{"compound": "Nb3MoCN2", "space_group": "I4mm", "system": "(100) surface, 10.9 Å film", "method": "r2SCAN meta-GGA", "D(E) averaged from about 0.2 eV below to about 0.2 eV above EF [states/eV per atom]": 0.480}
{"compound": "potassium manganese phosphide (KMnP)", "space_group": "P4/nmm, #129", "system": "(100)-oriented surface, 9.5 Å film", "method": "GGA-PBE", "remark": "not the ground state", "D(E) averaged from about 0.2 eV below to about 0.2 eV above EF [states/eV per atom]": 0.602, "spin polarization ratio near the Fermi energy [%]": -20.45, "largest atomic spin magnetic moment [μ_B]": 2.797}
{"compound": "1T-niobium disulfide", "space_group": "P-3m1, #164", "system": "two-dimensional structure, 5 layers", "method": "LDA (VWN)", "D(E) averaged from about 0.2 eV below to about 0.2 eV above EF [states/eV per atom]": 0.561}
{"compound": "manganese cobalt nickel boride (MnCoNi2B2)", "space_group": "Fmm2, #42", "method": "PW91", "D(E) averaged from about 0.2 eV below to about 0.2 eV above EF [states/eV per atom]": 0.825, "spin polarization ratio near the Fermi energy [%]": -0.35, "largest atomic spin magnetic moment [μ_B]": 2.004}